{"compound": "oxygen vacancy (V_O) in amorphous gallium zinc oxide with Ga:Zn = 2:1", "system": "mean over sites", "method": "HISS + transition-state theory with r²SCAN prefactors", "remark": "a learned potential made the glass; not checked against measurements; in r2SCAN it would probably ionise first at most sites; a larger cell would probably lower r2SCAN's barrier at some sites", "log10(rate/s⁻¹) at T = 100 °C, vacancy migration by the lowest-barrier single hop, charge 0": -15.3, "log10(rate/s⁻¹) at T = 250 °C, vacancy migration by the lowest-barrier single hop, charge 0": -6.9, "log10(rate/s⁻¹) at T = 400 °C, vacancy migration by the lowest-barrier single hop, charge 0": -2.3}